Calculated properties

GaAl2P3 (space group No. 9); a fit to the RPA's screening (on r2SCAN's bands); inverse range of the dielectric screening 1.22 Å⁻¹
Zn4BeS5 (space group No. 82); a fit to the RPA's screening (on r2SCAN's bands); inverse range of the dielectric screening 1.29 Å⁻¹
Sc2SiO5 (space group No. 15); a fit to the RPA's screening (on r2SCAN's bands); inverse range of the dielectric screening 1.39 Å⁻¹
Ga2AlAsSe3 (space group No. 1); a fit to the RPA's screening (on r2SCAN's bands); inverse range of the dielectric screening 1.19 Å⁻¹
ordered Mg0.75Zn0.25S (space group No. 215); a fit to the RPA's screening (on r2SCAN's bands); inverse range of the dielectric screening 1.22 Å⁻¹
Rb3GeSe3 (space group C2/c); a fit to the RPA's screening (on r2SCAN's bands); inverse range of the dielectric screening 1.15 Å⁻¹
CaTi2SnO6 (space group No. 26); a fit to the RPA's screening (on r2SCAN's bands); inverse range of the dielectric screening 1.40 Å⁻¹
CaBiO3 (space group No. 146); a fit to the RPA's screening (on r2SCAN's bands); inverse range of the dielectric screening 1.35 Å⁻¹